Computed values

With r2SCAN meta-GGA, we obtain for rhombohedral InPd$_{3}$Mg$_{3}$ (space group R$\bar{3}$m) a Re(ε) at 633 nm of -14 and an imaginary part of the dielectric function at 633 nm of 6.4.
With r2SCAN+rVV10, we obtain for orthorhombic Bi$_{2}$SnMg$_{6}$ (space group Immm) a Re(ε) at 633 nm of 8.4 and an imaginary part of the dielectric function at 633 nm of 12.
Calculations on orthorhombic Al$_{3}$PtY (space group Pnma) with r2SCAN meta-GGA yield a Re(ε) at 633 nm of 1.6 and an imaginary part of the dielectric function at 633 nm of 20.
With r2SCAN meta-GGA, we obtain for monoclinic Pd$_{3}$Ca$_{2}$Si$_{2}$ (space group C2/m) a Re(ε) at 633 nm of -4.1 and an imaginary part of the dielectric function at 633 nm of 11.